Simulation summary

the gas-phase reaction SiMe3(NHEt) → SiHMe3 + HN=CHMe was studied in transition-state theory on PBE0-D3(BJ) (remark: not checked against measurements), where its log10 of the high-pressure rate constant in s⁻¹ (200 °C) equals -22.9, its log10 of the high-pressure rate constant in s⁻¹ (300 °C) equals -16.7 and its log10 of the high-pressure rate constant in s⁻¹ (400 °C) equals -12.3.
Within r²SCAN, wurtzite Al0.83Sc0.17N with Gd on 4.17% of the cation sites (stress-free, one quasi-random Al38Sc8Gd2N48 cell) is found to have a longitudinal sound speed along c at open circuit of 9.27 km/s.
Within r²SCAN, an Os-on-Hf substitution in baddeleyite-type HfO2 (net spin 2 μB at charge 0 and 1 μB at charge -1) is found to have a mass-weighted displacement ΔQ between the charge states (0/-1) of 1.53 amu^½ Å and a largest displacement of an atom between the charge states (0/-1) of 0.12 Å.
Within r²SCAN, a Hf atom (bonded to 5 O at 2.02 to 2.40 Å; 2.6 Å into the monoclinic HfO2(001) from the electrode's outer plane) in a stack of monoclinic HfO2(001) between TiN(111) electrodes (remark: one small model of the interface) is found to have a Bader charge of Hf (ground state) of 2.20 e and a gain of electrons on the atom with a core hole (in the bands within about 1 eV of the Fermi level) of 0.28.
YPtSi in Pnma (r2SCAN structure, axes b < a < c) was studied in r2SCAN + Boltzmann transport with a constant relaxation time (remark: this method missed its lab check on Hall coefficients for a constant mean free path; a component's sign depends on the scattering that is assumed; so anisotropic that a polycrystal's value can lie far from the mean), where its ordinary weak-field Hall coefficient at 295 K (negative if electron-like) (field along a) equals 6.90 ×10⁻¹⁰ m³/C, its ordinary weak-field Hall coefficient at 295 K (negative if electron-like) (field along b) equals 0.687 ×10⁻¹⁰ m³/C, its ordinary weak-field Hall coefficient at 295 K (negative if electron-like) (field along c) equals 4.21 ×10⁻¹⁰ m³/C and its ordinary weak-field Hall coefficient at 295 K (negative if electron-like) (averaged over directions) equals 3.93 ×10⁻¹⁰ m³/C.
Within CCSD(T)//ωB97X-D3(BJ), the gas-phase dissociation P(iPr)Cl2 → PCl2 + iPr (remark: not checked against measurements) is found to have a bond dissociation energy at 0 K of 2.87 eV.
Within r2SCAN on HSE06 geometries, C on Si's site next to C on Si's site in alpha-quartz SiO2 in P3221 (charge +1, spin 1/2, about C1 symmetry, nucleus: Si with 4 O at 1.61 Å, 3.53 Å from the atom with the most spin) (remark: the isotropic part lacks core polarization) is found to have an isotropic ²⁹Si hyperfine coupling a of 1.75 MHz and an axial ²⁹Si hyperfine coupling b (A∥ = a + 2b) of -0.46 MHz.
the reaction Ni(CH3N(CH2)CH2CH(CH3)O)(dmap)* → Ni(dmap)* + CH3N(CH2)CH2CH(CH3)O* on Ni-terminated δ-Ni2Si(100) (axes b < a < c) (dmap: 1-dimethylamino-2-propoxide) was studied in harmonic transition-state theory on r2SCAN+rVV10//rev-vdW-DF2 (remark: the same calculation in rev-vdW-DF2 missed its lab check on barriers; the saddle has no imaginary mode on a rigid slab), where its log10 of the forward rate constant in s⁻¹ (200 °C) equals 3.5, its log10 of the forward rate constant in s⁻¹ (300 °C) equals 5.2, its log10 of the forward rate constant in s⁻¹ (400 °C) equals 6.4 and its log10 of the backward rate constant in s⁻¹ (300 °C, per site at unit coverages) equals -1.6.